First-principles data

At the LAK on r2SCAN geometries level, an In atom (bonded to 5 O; to 6 O without the defect; 2.52 Å from the defect) at an O vacancy (charge +2; the missing O was bonded to 2 In, 1 Ga and 1 Zn; nearest metals Zn at 2.2 Å, In at 2.5 Å, In at 2.6 Å, Ga at 3.0 Å and Ga at 3.3 Å) in amorphous InGaZnO4 with a low mass density of 5.53 g cm⁻³ (remark: such values missed their lab check, which had only other elements; a learned potential made the glass; includes a lasting rearrangement of the glass) shows a ¹¹⁵In nuclear quadrupole coupling constant (C_Q) of 182 MHz.